| Compound | Symmetry | Case | Functional | Energy of formation [eV] |
|---|---|---|---|---|
| GeBiSbTe4 | R3m | neutral Sb vacancy, 28-atom cell, from the pure elements | rev-vdW-DF2 | 1.28 |
| ordered In0.25Ga0.75Se | P3m1, no. 156 | neutral Ga vacancy (V_Ga) (site 2 of 3), 32-atom cell, from the pure elements | MACE-MPA-0+D3(BJ) (machine-learned potential) | 1.97 |
| Hf2Zr2CN3 | R-3m | neutral Hf-on-Zr antisite, 32-atom cell, from the pure elements | PET-MAD-S 1.6 (machine-learned potential) | 0.03 |
| Mg3Li2Au | P-3m1, no. 164 | neutral Mg vacancy (V_Mg) (8-fold site), 36-atom cell, from the pure elements | DFT-PBEsol | 1.04 |